Computed values

Calculations on tetrakis(dimethylamido)hafnium adsorbed on a full inhibitor layer of trimethylamine (bound by NMe3 → C3H8N* + ½ H2; 3.2 per nm²), less one molecule per cell, on clean ruthenium (0001) surface (1.57 nm² cell) with transition-state theory on rev-vdW-DF2//r2SCAN+rVV10 (remark: not checked against measurements; with estimated vibrations) yield a Arrhenius activation energy of molecular desorption (250 °C) of 0.75 eV, a log10 of the rate constant of molecular desorption in s⁻¹ (150 °C) of 10.1, a log10 of the rate constant of molecular desorption in s⁻¹ (250 °C) of 11.8 and a log10 of the rate constant of molecular desorption in s⁻¹ (350 °C) of 13.0.
With transition-state theory on HSE06-D3(BJ)//r2SCAN+rVV10, we obtain for (2,4-dimethylpentadienyl)(ethylcyclopentadienyl)ruthenium adsorbed on a full inhibitor layer of butylphosphonic acid (bound by BuPO3H2 + OH* → PC4H10O3* + H2O; 3.4 per nm²) on a-SiO2 with a surface OH coverage of 4.1 per nm² (1.45 nm² cell) (remark: not checked against measurements; one patch of a glass that a learned potential made; the slab has a lower form; with estimated vibrations) a Arrhenius activation energy of molecular desorption (250 °C) of 0.63 eV, a log10 of the rate constant of molecular desorption in s⁻¹ (150 °C) of 11.3 and a log10 of the rate constant of molecular desorption in s⁻¹ (250 °C) of 12.8.
Calculations on bis(acetylacetonato)dicarbonylruthenium adsorbed on β-Si3N4(0001) with 6.0 OH/nm² and 6.0 NH/nm² (1.50 nm² cell) with transition-state theory on ωB97M-V//r2SCAN+rVV10 (remark: not checked against measurements; the slab has a lower form) yield a Arrhenius activation energy of molecular desorption (250 °C) of 0.87 eV, a log10 of the rate constant of molecular desorption in s⁻¹ (150 °C) of 9.2, a log10 of the rate constant of molecular desorption in s⁻¹ (250 °C) of 11.2 and a log10 of the rate constant of molecular desorption in s⁻¹ (350 °C) of 12.6.